Simulation summary

Crystal & System & Theory & Remark & Formation energy with E$_{F}$ at the electrode Fermi level, relative to O$_{2}$ molecules [eV] & Energy of O uptake by the electrode from this site onto an interior N site, the N relocating towards or into the interface (negative when downhill) [eV] & Energy change on moving this site's O atom to the closer interface (negative if energetically favorable) [eV] \\
\hline
an O vacancy in a stack of amorphous HfO2 between TiN(001) electrodes with 5.2 more O per nm² & 7.8 Å from the electrode's outer plane at interface 1, in the amorphous HfO2, at a site bonded to 4 Hf, 8.6×10¹³ per cm² & LAK & one site in one model; the defect moves or rebonds away from this site; includes another atom's leaving its site; includes a wider rearrangement of the stack; a lone defect's would differ; not checked against measurements & 1.98 & 2.60 & 0.18 \\